* clean Si(001)-2×1, band of the symmetric Si-H stretch of SiH3 bonded to Ge (one mode per cell) at the reacting site after the step SiH4(g) → SiH3* + H* (at neighbouring atoms of two dimers in one row (bare Si and bare Ge)), 2.4 nm² cell: DFT-PBEsol (remark: the product may have lower forms) mean length of the bonds involved in the stretch 1.498 Å
* α-cristobalite SiO2(101) with 4.9 single silanols per nm², band of the O-H stretch of weakly hydrogen-bonded OH bonded to Si (one mode per cell) at the reacting site after the step O-H* + SiMe2(NMe2)2 → O-SiMe2(NMe2)* + HNMe2, 1.6 nm² cell: r2SCAN+rVV10 (remark: the product may have lower forms) mean length of the bonds involved in the stretch 0.968 Å, Cartesian interatomic force constant along the bond 47.3 eV/Å², hydrogen-bonding distance r(H···O) 2.30 Å